DFT results

(101) face of α-cristobalite (SiO2) bearing 4.9 single silanols (≡Si–OH) per square nanometre, reaction Ta-O-H* + SiH3(NiPr2) → Ta-O-SiH3* + HNiPr2 (next cycle's ligand exchange; following O-H* + TaCl5 → O-TaCl4* + HCl and then O-TaCl4* + H2O → O-TaCl3(OH)* + HCl and then O-TaCl3(OH)* + H2O → O-TaCl2(OH)2* + HCl and then O-TaCl2(OH)2* + H2O → O-TaCl(OH)3* + HCl and then O-TaCl(OH)3* + H2O → O-Ta(OH)4* + HCl; the grafted Ta is bonded to one O and one OH of the surface), 1.63 nm² cell | r2SCAN+rVV10 | length of the new Si-O bond in the product 1.65 Å